Calculations on Mn2CoH6 (Fm-3m) with r2SCAN meta-GGA yield a lattice mismatch strain with hexagonal BN(0001) for the best simple match that retains symmetry of 2.3 %.